DFT results

Formula  Space group  System  Theory  Remark  Result
Cr3Au5  Cmmm, No. 65  pressurized to 4 GPa  DFT (PBEsol)  not the ground state  longest distance from Cr to its first shell of neighbours 3.098 Å; change in volume -2.729 %
Sr2CaPBi  P4/mmm, No. 123  pressurized to 3 GPa  HSEsol  -  calculated smallest direct gap 0.398 eV
Ni7GaAs2  I4/mmm  +1% biaxial strain in the (001) plane  mBEEF  -  density of states within about 0.2 eV of the Fermi level 0.446 states/eV per atom
Bi2InS4I  C2/m, No. 12  (001) plane strained biaxially by -3%  r2SCAN meta-GGA  -  mean electron mass 0.38 electron masses